r²SCAN+rVV10 gives the reaction RuCpEt(CO)2 → Ru(C5H5)Et(CO)* + CO (RuCpEt(CO)2 = dicarbonyl(cyclopentadienyl)(ethyl)ruthenium) at a full inhibitor layer of acetic acid (bound by AcOH + OH* → C2H3O2* + H2O; 0.7 per nm²) on methylated a-SiO2 slab modeling SiOCH, bearing 2.8 Si-CH3 groups and 1.4 OH groups per nm² (1.45 nm² cell) (remark: not checked against measurements; one patch of a glass that a learned potential made; the slab may have a lower form) a reaction energy before product desorption, relative to the separated reactants of 1.48 eV and a ΔE_rxn (separated reactants → separated products) of 1.72 eV.
scalar-relativistic r²SCAN predicts that an isolated pair of neutral Mg and Cl atoms (lowest electronic state found, positive if the Cl end is positive) has a dipole moment μ at an interatomic distance of 1.5 Å of -0.63 D, a dipole moment μ at an interatomic distance of 1.6 Å of -0.90 D, a dipole moment μ at an interatomic distance of 1.8 Å of -1.57 D and a dipole moment μ at an interatomic distance of 2 Å of -2.41 D.
r²SCAN predicts that an O atom (bonded to 1 In and 2 Ga; 1.69 Å from the defect) at interstitial H (charge +1; as a hydroxyl; nearest metals Ga at 2.3 Å, Ga at 2.5 Å, Ga at 2.5 Å, In at 2.6 Å and Zn at 3.0 Å) in amorphous InGaZnO_x (In/Ga/Zn molar ratio 2/2/1) (remark: not checked against measurements; a learned potential made the glass; without the cell's charged background, about 0.2 eV higher per unit of positive charge; with the core hole its sign may differ) has an O 1s binding energy shift in the initial-state approximation, relative to the O mean in the pristine film of 0.45 eV and an initial-state O 1s core-level binding energy shift relative to the same atom in the defect-free structure of 0.47 eV.
r²SCAN+rVV10 gives the 2-cation-layer free-standing (0001) slab of hexagonal wurtzite GaN (P63mc) (2×2 cell, with 3 × (F⁻ added on the positive face and H⁺ added on the negative face) per 35 Å² cell) (remark: not checked against measurements) an E_surf (mean of both faces, relative to the crystal and free HF at 0 K) of 0.21 J m⁻² and an E − E(bulk P63mc wurtzite + free HF) at 0 K of 113.4 meV per cation.
harmonic transition-state theory on optB88-vdW//rev-vdW-DF2 predicts that Mo(CO)2* dissociation into Mo(CO)* and CO* on N-precovered Mo(321) (10.8 N/nm²) (1.11 nm² cell) (remark: the same calculation in rev-vdW-DF2 missed its lab check on clean surfaces' barriers; the surface itself rearranges; the layer rearranges into a lower form than its reference; the layer has a lower arrangement that the search missed; the layer rearranges into a higher form than its reference, and a lower one may exist; the search may have missed a lower arrangement of the layer; only an estimate, as no saddle converged) has a 300 °C reverse rate constant per site at unit coverages, log10(k/s⁻¹) of 1.3.
ωB97X-D3(BJ) gives the transition state for conversion of GeCl4 and CH3OH into GeCl3OCH3 and HCl by homogeneous vapor-phase protonolysis (singlet path) a length of the Ge-Cl bond being cleaved of 2.73 angstrom, a Mayer bond index of the breaking Ge···Cl bond of 0.43, a length of the H-O bond being cleaved of 1.13 angstrom, a Mayer bond index of the breaking H···O bond of 0.53, a distance between the Ge and O atoms of the bond being made of 1.87 angstrom and a Mayer bond index for the forming Ge-O bond of 0.74.
HSE06 (partly with r²SCAN force constants) + T-matrix and Boltzmann transport gives Cu on Al's site in zinc-blende AlAs (F-43m) (charge -2, no free-carrier scattering, 1e20 defects/cm³) (remark: the same calculation in r2SCAN missed its lab check on dopants that give free carriers; the defect's scattering is probably a little low) a lattice thermal conductivity κ_L at 300 K including only the force-constant perturbation of the defect of 55.5 W/m-K.
r²SCAN gives Zr_Ru in a-Ru50Ta50 (mean over sites) (remark: not checked against measurements; a learned potential made the glass; only 2 sites gave a value; sites were chosen for an easy hop of the host's atom) an activation barrier for a jump into an adjacent vacant Ru site of 0.14 eV.